Calculated properties

With HSE06 + spin-orbit coupling, we obtain for holes in MgZnO2 (R-3m) a Seebeck coefficient at 900 K (doping 1e+18 per cm³) of 908 μV/K, a Seebeck coefficient at 900 K (doping 1e+19 per cm³) of 710 μV/K, a Seebeck coefficient at 900 K (doping 1e+20 per cm³) of 512 μV/K and a Seebeck coefficient at 900 K (doping 1e+21 per cm³) of 317 μV/K.

With HSE06, we obtain for valence-band holes in ErCl3 (C2/m) a Seebeck coefficient at 900 K (doping 1e+18 per cm³) of 774 μV/K, a Seebeck coefficient at 900 K (doping 1e+19 per cm³) of 575 μV/K, a Seebeck coefficient at 900 K (doping 1e+20 per cm³) of 378 μV/K and a Seebeck coefficient at 900 K (doping 1e+21 per cm³) of 193 μV/K.

With r²SCAN + spin-orbit coupling, we obtain for holes in AuAsSe (Pca21) (remark: The undoped crystal's own electrons and holes change the coefficient by 10 μV/K or more up to 10¹⁹ per cm³ at 600 K and up to 10¹⁹ at 900 K, and the second set's often at heavier doping and lower temperature too. Those values, of which some even have their sign reversed, hang on the gap, and on giving electrons and holes the same relaxation time. r2SCAN usually makes a gap too narrow. HSE06 gives these bands a gap of 0.71 eV) a Seebeck coefficient at 900 K (doping 1e+18 per cm³) of -8 μV/K, a Seebeck coefficient at 900 K (doping 1e+19 per cm³) of 181 μV/K, a Seebeck coefficient at 900 K (doping 1e+20 per cm³) of 282 μV/K and a Seebeck coefficient at 900 K (doping 1e+21 per cm³) of 110 μV/K.

Calculations on conduction electrons in Ruddlesden-Popper Sr2HfO4 (I4/mmm) with r²SCAN + spin-orbit coupling yield a Seebeck coefficient at 900 K (doping 1e+18 per cm³) of -621 μV/K, a Seebeck coefficient at 900 K (doping 1e+19 per cm³) of -423 μV/K, a Seebeck coefficient at 900 K (doping 1e+20 per cm³) of -226 μV/K and a Seebeck coefficient at 900 K (doping 1e+21 per cm³) of -66 μV/K.